Simulation summary

[HSE06] baddeleyite-type HfO₂, P_Hf, total magnetic moment 0 μB for q = +1 and 1 μB for q = 0, metastable configuration at q = +1 (remark: one charge is never the lowest (negative U)): transition level ε(0/+) measured from the VBM = 3.23 eV, transition level ε(0/+) measured down from the CBM = 2.49 eV
[r2SCAN with HSE06 band edges + a hydrogenic model with r2SCAN's band mass] 3C-SiC in F-43m, Rh on C's site (remark: less sure for a partly filled d or f shell): transition level ε(0/+) measured from the VBM = 2.19 eV, transition level ε(0/+) measured down from the CBM = 0.04 eV
[scalar-relativistic r2SCAN] isolated system of one neutral scandium atom and one neutral xenon atom, most stable electronic state found: HOMO eigenvalue at an interatomic distance of 2 Å = -2.64 eV, HOMO eigenvalue at an interatomic distance of 2.2 Å = -2.83 eV, HOMO eigenvalue at an interatomic distance of 2.4 Å = -2.95 eV, HOMO eigenvalue at an interatomic distance of 2.6 Å = -3.06 eV, HOMO eigenvalue at an interatomic distance of 2.8 Å = -3.17 eV, HOMO eigenvalue at an interatomic distance of 3 Å = -3.26 eV
[transition-state theory on r2SCAN-D4//PBE0-D3(BJ)] the gas-phase reaction ZnMe2 + NH3 → ZnMe(NH2) + CH4 (remark: not checked against measurements; the barrier from the reactants' complex may be much higher): decadic logarithm of the rate per molecule (s⁻¹) at T = 200 °C with 100 Pa of the co-reactant = -7.3, decadic logarithm of the rate per molecule (s⁻¹) at T = 300 °C with 100 Pa of the co-reactant = -5.3, decadic logarithm of the rate per molecule (s⁻¹) at T = 400 °C with 100 Pa of the co-reactant = -3.9
[r2SCAN-D4//PBE0-D3(BJ)] gas-phase reaction [Pb(OiPr)2]2 → 2 Pb(OiPr)2 (remark: not checked against measurements): dissociation enthalpy ΔH at 298 K = 174.8 kJ/mol
[rev-vdW-DF2] 2,2,6,6-tetramethyl-3,5-heptanedione (enol) adsorbed on Ru(0001), with a quarter layer of O in hcp hollows (2×2), non-dissociative adsorption, θ = 0.57 nm⁻²: shortest H-Ru bond length between adsorbate and surface = 2.07 angstrom
[harmonic transition-state theory on optB88-vdW//rev-vdW-DF2] surface dissociation step CH₃CCHC* + * → CH₂CCHC* + H* on Al/Ir-terminated IrAl(110) (remark: the same calculation in rev-vdW-DF2 missed its lab check on barriers): log10 of the rate constant of the forward reaction in s⁻¹ at 200 °C = 5.0, log10 of the rate constant of the forward reaction in s⁻¹ at 300 °C = 6.1, log10 of the rate constant of the forward reaction in s⁻¹ at 400 °C = 6.9, log10 kb (s⁻¹ per site, unit coverages) at 300 °C = 5.1
[transition-state theory on optB88-vdW//r2SCAN+rVV10] methylated amorphous SiO2 (a model of SiOCH), with 2.8 Si-CH3 and 1.4 OH per nm², reaction O-H* + Si(OH)(OtBu)3 → O-Si(OH)(OtBu)2* + tBuOH (Si(OH)(OtBu)3 = tris(tert-butoxy)(hydroxy)silane), 1.45 nm² cell, gas at 10 Pa (remark: not checked against measurements; one patch of a glass that a learned potential made; the slab may have a lower form): log10 of the desorption rate constant of the gaseous product in s⁻¹ at 250 °C = 11.9
[transition-state theory on r2SCAN+rVV10] non-crystalline Y₂Si₂O₇, reaction Y-O + H2O → Y-OH + H-O of one molecule with one Y-O bond, attack at the Y of one YO7 unit, on a typical 2.31 Å bond whose leaving O is linked to 1 Si and 2 Y at 87° and 127° to it (remark: not checked against measurements; a learned potential made the glass; other bonds change too; may be several orders of magnitude too high; the search is unsure in glasses with a metal; the highest of 2 saddles; the H passes by way of another atom; rough, as the saddle's unstable mode wasn't resolved; the attacked bond doesn't fully break; no tunnelling or back reaction): decadic logarithm of the rate in s⁻¹, normalised per bond, with the dissolved molecules in equilibrium with 1 bar of gas at 25 °C = -5.6
[transition-state theory on optB88-vdW//r2SCAN+rVV10 (no better than guessing on published processes)] bare Ru(0001) versus amorphous Si3N4 with 4.3 NH2 and 4.3 NH per nm², initial uptake of tetrakis(dimethylamido)titanium after the inhibitor bis(dimethylamino)dimethylsilane (100 Pa; a full layer wherever it stays), precursor at 10 Pa (remark: r2SCAN+rVV10 missed its lab check on sticking probabilities; first steps on ideal surfaces, not a film's selectivity; one patch of a glass that a learned potential made; the slab has a lower form; this approach missed its lab check on selectivity; uptake on Ru(0001) may be too high): decadic logarithm of the uptake rate ratio r(Ru(0001))/r(Si₃N₄) at 150 °C = -14.7, decadic logarithm of the uptake rate ratio r(Ru(0001))/r(Si₃N₄) at 250 °C = -12.5, decadic logarithm of the uptake rate ratio r(Ru(0001))/r(Si₃N₄) at 350 °C = -10.9
[ωB97X-D3(BJ)] gaseous CoCp2, name: bis(cyclopentadienyl)cobalt (remark: a ground state's spin is unsure): minimum Co–C distance between central atom and ligand = 2.081 angstrom, center-to-ligand d_max(Co–C) = 2.142 angstrom, centroid–Co–centroid angle of the Cp rings = 180 degrees
[PBEsol] Σ19 (116)[11̄0] symmetrical tilt grain boundary in body-centered cubic niobium (remark: not checked against measurements): ideal work of separation = 4.20 J/m^2